DFT results

| Crystal | Symmetry | Case | expt. | Theory | Remark | Result |
|---|---|---|---|---|---|---|
| CdMgSTe(11-20) | No. 160 | film thickness 8.6 Å | - | AM05 | - | E_vac − E_CBM 3.4 eV |
| intermetallic MgPtSn | No. 189 | - | - | M06-SX | - | DOS near EF (about ±0.4 eV) 0.261 states/eV per atom |
| In3GaSe4 | P3m1 | Hg substituting for Ga, 1 in 4 | - | rev-vdW-DF2 | doubtful: the moment doesn't fit the electron count, so bands are partly filled on this k-mesh | net spin magnetisation per cell 0.541 μB; maximum spin magnetic moment on a single atom 0.030 μB |
| ScZn2BiO6 | R3 | Cu substituting for Zn (site 2 of 2), 1 in 8 | - | PBEsol | - | substitution energy E_sub 2.4 eV |
| AgBiBaSSe2 | No. 63 | - | - | PBEsol | - | formation energy per atom -0.9 eV atom⁻¹ |
| B4P2AsSb | R3m | (11-20) surface, 8.4 Å film | - | HSE06 | - | calculated electronic band gap 0.9 eV |
| YInV2O8 (yttrium indium vanadium oxide) | No. 119 | (100) facet, film thickness 3.5 Å | - | r2SCAN+D3(BJ)-ATM | - | specific surface energy 0.8 J/m^2 |
| AlInPAs(010) | No. 8 | film thickness 8.2 Å | - | sX-LDA | - | calculated lowest direct band-gap energy E_dir 1.930 eV |
| intermetallic Ag4CuIn3(11-20) | No. 156 | film thickness 7.7 Å | - | LDA | - | calculated electronic band gap 0.0 eV |
| MgSnIn4S8 | R3m | Hg substituting for In (6-fold site), 1 in 8 | - | N12 | doubtful: it includes the strain energy of another functional's geometry | substitution energy E_sub 1.0 eV |
| ZnIn5Te8 (zinc indium telluride) | No. 5 | neutral V_Te center (site 4 of 4), supercell of 28 atoms | - | PBEsol | - | DOS near EF (about ±0.4 eV) 0.100 states/eV per atom |
| MgSc2Se | R-3m | - | - | PET-OMat-S (machine-learned potential) | - | formation energy per atom -0.7 eV atom⁻¹ |
| ScNiSi3 (scandium nickel silicide) | No. 65 | (100) facet, film thickness 5.7 Å | - | r2SCAN+rVV10 | - | DOS near EF (about ±0.2 eV) 0.462 states/eV per atom |
| Zn2In3AlO8 (zinc indium aluminum oxide) | No. 166 | Cd_In center, site fraction 1/6 | - | r2SCAN+rVV10 | doubtful: it includes the strain energy of another functional's geometry | substitution energy E_sub 3.1 eV |
| VPd5As | P4/mmm | Ag substituting for Pd (11-fold site), 1 in 20 | - | r2SCAN | - | substitution energy E_sub 1.1 eV |
| ReMoVSe5Te | Cm | - | - | OFR2 | doubtful: it includes the strain energy of another functional's geometry | formation energy per atom -0.6 eV atom⁻¹ |
| intermetallic ZrGa2Al | No. 119 | - | - | LDA | - | DOS near EF (about ±0.4 eV) 0.311 states/eV per atom |
| CsAsH2(010) | No. 8 | film thickness 14.8 Å | - | WC | - | E_vac − E_CBM 1.3 eV |
| MgIn3Ga2O8 (magnesium indium gallium oxide) | No. 44 | - | - | vdW-DF3-opt1 | - | DOS near EF (about ±0.4 eV) 0.093 states/eV per atom |
| TaMoAs2 (tantalum molybdenum arsenide) | No. 164 | - | - | HISS+SOC | - | calculated electronic band gap 0.0 eV |
| Ti5Ge3 (titanium germanide) | No. 162 | - | - | r2SCAN+SOC | - | DOS near EF (about ±0.4 eV) 0.676 states/eV per atom |
| intermetallic V2Al3 | No. 83 | In_Al center (next to 6 Al and 6 V), site fraction 1/18 | - | HSE06 | - | substitution energy E_sub 1.2 eV |
| CuSbS2 | C2/c | (001) surface, 10.6 Å film | CuSbS2 (phase not stated): electron affinity = 3.43 eV (measured ionisation energy minus 300 K indirect gap, XPS and optical absorption) | MS-B86bl | - | E_vac − E_CBM 4.5 eV |
| Mg6TiO8 | Fm-3m | Ga substituting for Mg, 1 in 24 | - | MS-B86bl | doubtful: it includes the strain energy of another functional's geometry | substitution energy E_sub 4.1 eV |
| Pt10CdSbSi2 | I4/mmm | - | - | r2SCAN+rVV10+SOC | - | mean atomic volume 16 Å³/atom |
| intermetallic TiTaPtAl3(110) | No. 38 | film thickness 8.2 Å | - | r2SCAN | - | calculated electronic band gap 0.0 eV |
| La6Ru2Zn | C2/m | - | - | HSE06 | - | DOS near EF (about ±0.2 eV) 0.819 states/eV per atom |
| Sc6Te5BrS6 | C2/m | close pair | - | HSE06 | doubtful: it includes the strain energy of another functional's geometry | pair association energy (negative favors association) -1.371 eV |
| NaIn2GaF6 (sodium indium gallium fluoride) | No. 225 | neutral In_Ga center, 40-atom host supercell, chemical potentials taken from the elemental phases | - | r2SCAN+SOC | - | E_f 0.8 eV |
| intermetallic ZrRuAl(10-10) | No. 189 | film thickness 21.0 Å | - | PBEsol | - | vacuum work function 4.0 eV |
| B19′ TiNi(001) | - | film thickness 18.6 Å | - | PBEsol | - | specific surface energy 2.0 J/m^2 |
| intermetallic LaNi2Ga | No. 166 | - | - | PBEsol | - | DOS near EF (about ±0.4 eV) 0.709 states/eV per atom |